First-principles data

RPBE//rev-vdW-DF2 gives the reaction Ni(acac)2(g) + 23/2 O2(g) → Ni(s) + 10 CO2(g) + 7 H2O(g) (acac: acetylacetonate) (remark: this method missed its lab check, putting depositions too far uphill) an E$_{elec}$(products) − E$_{elec}$(reactants) of -46.96 eV, a Δ$_{r}$G at 200 °C, p$_{i}$ = 1 bar for every gas of -49.61 eV, a Δ$_{r}$G at 300 °C, p$_{i}$ = 1 bar for every gas of -50.19 eV and a Δ$_{r}$G at 400 °C, p$_{i}$ = 1 bar for every gas of -50.77 eV. BEEF-vdW + harmonic transition-state theory on rescaled rev-vdW-DF2 geometries and vibrations predicts that boron ingress at the Al/Rh-terminated (110) face of RhAl (1.3 B atoms/nm², from the lowest-energy site within 2.15 Å below the surface to the lowest-energy site at a depth of 2.15–4.3 Å) (remark: not checked against measurements) has a decadic logarithm of the 200 °C rate coefficient in s⁻¹ of -10.4, a decadic logarithm of the 300 °C rate coefficient in s⁻¹ of -6.3 and a decadic logarithm of the 400 °C rate coefficient in s⁻¹ of -3.4. r2SCAN+rVV10 predicts that the band of the symmetric Ru-N stretch of NH2 bonded to two Ru (2 modes per cell) at the reacting site after the step N2H4 → NH2* + NH2* (N2H4 dissociates at its N-N bond) on bare ruthenium (0001) substrate (A$_{cell}$ = 1.0 nm²) (remark: not checked against measurements; the product may have lower forms) has an integrated IR absorption intensity per cell, polarised along the surface normal of 1.2 km/mol. G0W0@ωB97X-D3(BJ)//ωB97X-D3(BJ) predicts that gaseous Te(NEt2)(OH) (name: (diethylamido)(hydroxo)tellurium) (remark: not checked against measurements) has an E$_{B}$ of occupied level 14 (numbered from the HOMO, degenerate levels grouped) of 16.2 eV, an E$_{B}$ of occupied level 15 (numbered from the HOMO, degenerate levels grouped) of 18.4 eV, an E$_{B}$ of occupied level 16 (numbered from the HOMO, degenerate levels grouped) of 20.6 eV, an E$_{B}$ of occupied level 17 (numbered from the HOMO, degenerate levels grouped) of 20.6 eV, an E$_{B}$ of occupied level 18 (numbered from the HOMO, degenerate levels grouped) of 23.1 eV and an E$_{B}$ of occupied level 19 (numbered from the HOMO, degenerate levels grouped) of 24.4 eV. r2SCAN predicts that substitutional Ca on the Ga site adjacent to a vacant O site in monoclinic Ga$_{2}$O$_{3}$ (Ga site with 4 O neighbours at a mean 1.84 Å and O site with 3 Ga neighbours at a mean 1.91 Å, magnetic moment 1 μ_B at q = +2 and 0 μ_B at q = +1, metastable configuration at q = +1) (remark: one charge would lose its carrier to a band; this method missed its lab check) has a charge-state transition level (+2/+1) referenced to the VBM of -0.19 eV and a charge-state transition level (+2/+1) under the CBM of 3.21 eV. r2SCAN with semicore states predicts that an O atom (bonded to 2 In and 2 Zn at 1.97 to 2.18 Å) in amorphous InGaZnO_x (In/Ga/Zn molar ratio 2/1/2) (quenched, defect-free, sample ID 7) (remark: such values missed their lab check; a learned potential made the glass) has a ¹⁷O C_Q of -1.86 MHz. r2SCAN+rVV10 predicts that the reaction Br(g) → Br(surface) on initially clean Mo(211) after adsorption of 6.2 Br atoms per nm² (A = 0.97 nm² per surface cell) (remark: this method missed its lab check; r2SCAN+rVV10's magnetism here may be an artefact) has a mean ΔE$_{rxn}$ from zero up to this coverage of -4.24 eV. r2SCAN-D4/SMD//B3LYP-D4 with 12 explicit outer waters predicts that the aqueous equilibrium [Hf(C6H6O7)(H2O)5]²⁺ ⇌ [Hf(C6H5O7)(H2O)5]⁺ + H⁺ (ligand, in any protonation state: citrate) (remark: the same calculation in ωB97M-V/SMD missed its lab check; the method's mean absolute error on like measurements is 2.6 log units) has a negative base-10 logarithm of the acid dissociation constant at 25 °C of -0.6. BEEF-vdW on rev-vdW-DF2 geometries gives an ordered monolayer of the thiol C6H6S (R-SH → RS* + H*, R = phenyl, H* on a surface anion) on bare (101) surface of anatase TiO$_{2}$ (5.17 × 10¹⁴ molecules/cm², 2 per cell) (remark: this kind of calculation missed its lab check; such changes were mostly too negative; not every molecule is bonded to the surface; protons moved, so the layer isn't quite the equation's product) a work function change upon coating (vacuum level shift, no band bending) of -1.29 eV. r2SCAN gives an O atom (bonded to 3 In; 1.79 Å from the defect) at an O vacancy (charge +2; the missing O was bonded to 4 In; nearest metals In at 2.2 Å, In at 2.4 Å, In at 2.5 Å, In at 2.5 Å and In at 3.0 Å) in amorphous InGaZnO_x (In/Ga/Zn molar ratio 3/2/1) (remark: such values missed their lab check; a learned potential made the glass) a ¹⁷O C_Q of 4.52 MHz and a η$_{Q}$ of 0.72. RPBE on rescaled r2SCAN geometries gives a free-standing 0.62 nm diameter [111] nanowire of ZrN [Fm-3m] (20 atoms per repeat, as Zr10N10, 300 K, current along the wire) (remark: not checked against measurements) a conductance in the ballistic limit (Fermi energy shifted by -0.2 eV) of 0.622 G₀ and a conductance in the ballistic limit (Fermi energy shifted by -0.1 eV) of 0.437 G₀. rev-vdW-DF2 on r2SCAN+rVV10 geometries predicts that the reaction S-S + H2O → S-OH + H-S of one molecule with one S-S bond in a-GeS$_{2}$ (one 2.06 Å bond taken as representative, with the attacked S bonded to 1 S and 1 Ge and the leaving S bonded to 1 S and 1 Ge at an angle of 102° to the bond) (remark: barely checked against measurements; a learned potential made the glass; probably about 0.2 eV too low, to judge by coupled cluster on molecules; the highest of 2 saddles) has an energy of the transition state with respect to the separated reactants (free molecule and glass) of 2.35 eV and a transition-state energy above the molecule's lowest state beside the bond of 2.62 eV. binary-encounter-Bethe (BEB) theory on G0W0 levels//ωB97X-D3(BJ) gives gaseous InMe2(NSi2H6) (name: (disilylamido)dimethylindium) (remark: not checked against measurements) an electron energy at which the ionization cross section peaks of 68 eV. PBEsol gives zinc at the coincidence-lattice interface between Cu(111) and the Al-terminated (0001) face of wurtzite-structure AlN (solute coverage 1 atom per 0.72 nm², 13:9 coincidence cell, 13.9° rotation, AlN strained -2.2% and -2.2%) (remark: the same calculation in r2SCAN missed its lab check; an idealized interface, with no sites tried inside the AlN; the conductor would break within itself first; includes a transfer of charge that parted faces wouldn't have) a Rice-Wang strengthening energy per solute atom (positive = strengthening, negative = embrittling), solute remaining on the AlN surface of 0.07 eV. r2SCAN molecular dynamics gives the recoil ejection of HfF from the surface of amorphous HfO$_{2}$ with 6.7 OH per nm², then with OH replaced by F at 6.7 per nm² (one trajectory at a recoil energy of 25.7 eV, collective outward-normal kick to HfF including bridging ligands, 4 Hf-O, 2 Hf-F and 1 F-Hf surface bonds, Hf 3.49 Å below the highest atom, 1.19 nm² cell, 0 K, departing species defined as the kicked atoms and any ligands hanging on them, excluding any that split off) (remark: a learned potential made the glass) a surface-ward force on the departing fragment at 237.01 fs of 3.12 eV/Å, a surface-ward force on the departing fragment at 269.33 fs of -0.65 eV/Å and a surface-ward force on the departing fragment at 302.95 fs of 1.06 eV/Å. HSE06 on r2SCAN geometries predicts that an O atom (bonded to 3 In and 1 Zn; 3.60 Å from the defect) at interstitial H (charge -1; as H on metal; nearest metals Zn at 1.7 Å, In at 1.9 Å, Zn at 2.8 Å, Zn at 3.0 Å and Zn at 3.4 Å) in amorphous InZnO_x (In/Zn = 2/1) (remark: such values missed their lab check; a learned potential made the glass; usually not the lowest form at this charge; includes a lasting rearrangement of the glass) has a ¹⁷O C_Q of 3.21 MHz. HSE06 predicts that Sr on Al's site in Al2SbAs [P-4m2] (an ordered alloy) (remark: spin-orbit coupling matters here, and is left out; a charge may not be stable; not checked against measurements) has a charge-state transition level (+1/0) referenced to the VBM of 0.19 eV, a donor ionization energy (+1/0) of 1.15 eV, an acceptor ionization energy (0/−1) of 0.40 eV and a charge-state transition level (0/−1) under the CBM of 0.94 eV. HSE06 predicts that a vanadium interstitial defect in rutile GeO$_{2}$ [P4$_{2}$/mnm] (at the global minimum of its migration energy profile) (remark: not checked against measurements) has a charge-state +2 relaxation volume, Fermi level pinned to the valence band edge of 18.8 Å^3 and a ΔV$_{rel}$ (q = +2, E$_{F}$ = E$_{C}$) of 35.7 Å^3. DD-r2SCAN predicts that substitutional Hf on the Si site adjacent to a Na interstitial defect in α-quartz SiO$_{2}$ (overall spin moment 1 μB when the defect charge is 0, 0 μB when it is -1) (remark: one charge is never the lowest (negative U)) has an acceptor ionization energy (0/−1) of 7.95 eV and a charge-state transition level (0/−1) under the CBM of 2.63 eV. rev-vdW-DF2 predicts that dissociation of adsorbed CHNH into HCN* and H* on Al-terminated NiAl(100) has a stretched N-H bond length in the TS geometry (bond breaking) of 1.67 Å, an absolute value of the transition-state imaginary frequency, frozen slab of 912 cm^-1, a net Bader charge of the adsorbate at the transition state of -2.28 e and a zero-point energy correction to the forward activation energy of -0.20 eV. DD-PBE0 on HSE06 geometries predicts that substitutional Ga on the Al site adjacent to substitutional Zr on the Al site in α-Al$_{2}$O$_{3}$ (spin-1/2 center with charge 0 and roughly C1 symmetry) (remark: this charge is never the stable one) has a net unpaired spin on all aluminum atoms combined of 0.03 electrons, a net unpaired spin on all gallium atoms combined of 0.00 electrons, a net unpaired spin on all oxygen atoms combined of 0.26 electrons and a net unpaired spin on all zirconium atoms combined of 0.71 electrons. TASK on r2SCAN geometries gives GaSb (F-43m) with Ca on 3.12% of the Ga sites (5.5×10²⁰ cm⁻³) (periodic array of neutral dopants, at the undoped r2SCAN+rVV10 lattice, site symmetry 3m, no spin-orbit coupling) (remark: not checked against measurements; another form is close in energy, and other methods may prefer it) a hole–dopant coupling strength (RMS matrix element × cell volume, Δk = 0.52 Å⁻¹, 0.30 eV from the VBM) of 95 eV Å³. r2SCAN gives a He interstitial defect in Pd$_{2}$Si [P$\bar{6}$2m] (helium in its most stable position, adjacent to 9 Pd and 2 Si, with off-site displacement of host Si) (remark: rough, from a coarse k-mesh) a trace of the relaxation volume tensor of 12.7 Å^3. harmonic transition-state theory on RPBE//rev-vdW-DF2 gives PFO* dissociation to PF* + O* at the (0001) surface of cobalt a log10 of the forward rate constant in s⁻¹ at 200 °C of 3.1, a log10 of the forward rate constant in s⁻¹ at 300 °C of 4.8, a log10 of the forward rate constant in s⁻¹ at 400 °C of 6.0 and a log₁₀(k_−1/s⁻¹), reverse step, per site with θ = 1 for each reacting adsorbate, T = 300 °C of 4.5.